Simulation summary

Ca3Ru intermetallic [R-3m]
functional: DFT (r2SCAN)
remark: the magnetic order is undecided
magnetic moment: 0.01 μ_B/atom

Li3GeS2 [R-3m]
functional: DFT (r2SCAN)
magnetic moment: 0.00 μ_B/atom

Au4PCl [P-1]
functional: r2SCAN+rVV10
magnetic moment: 0.00 μ_B/atom

WGa intermetallic [C2/m]
functional: DFT (r2SCAN)
magnetic moment: 0.00 μ_B/atom